| Formula | Symmetry | Method | Remark | Enthalpy of formation [eV atom⁻¹] |
|---|---|---|---|---|
| LaScPtNiZn₄ | Amm2 | vdW-DF-C09 | doubtful: it includes the strain energy of another functional's geometry | -0.5 |
| In₅GaP₄Sb₂ | Pmm2 | BEEF-vdW | - | -0.1 |
| ordered Hf₀.₅Ti₂.₅Fe₂Cu | I4/mmm | MACE-MPA-0 (machine-learned potential) | - | -0.3 |
| BaSrInSbO₆ | F4̄3m | DFT-PBEsol | - | -2.2 |
| Hg₃Zn₃Se₅Te | P3m1 | SevenNet-l3i5 (machine-learned potential) | - | -0.4 |
| CrTi₂NbN₄ | I4̄m2 | DFT-PBEsol | - | -1.4 |
| HfNbW2Si2 | Amm2 | hybrid DFT (HSE06) | - | -0.1 |
| CsMg₃ZnNAs₂ | Pmm2 | DFT-PBEsol | - | -0.4 |
| InSO3H | P-1 | DFT-PBEsol | - | -1.0 |
| YTiVIr₂ | I4̄m2 | PET-OMAD-S (machine-learned potential) | - | -0.6 |
| AuIF6 | Fm-3m | WC | doubtful: it includes the strain energy of another functional's geometry | -1.2 |
| ordered Sr₂AsCl₀.₅Br₀.₅ | P1 | hybrid DFT (HSE06) | - | -1.8 |